Computed values

Calculations on P substituted at the W position in non-crystalline Ta40W35Si25 (mean over sites) with RPBE on r²SCAN geometries (remark: not checked against measurements; a learned potential made the glass; only 2 sites gave a value; sites were chosen for an easy hop of the host's atom) yield a barrier to hop into a neighbouring W vacancy of 0.77 eV. Calculations on Li on W's site in amorphous W50Si20N30 (mean over sites) with RPBE on r²SCAN geometries (remark: not checked against measurements; a learned potential made the glass; other atoms move most in some hops; some hops end in hardly any well; only 2 sites gave a value; sites were chosen for an easy hop of the host's atom) yield a barrier to hop into a neighbouring W vacancy of 0.43 eV.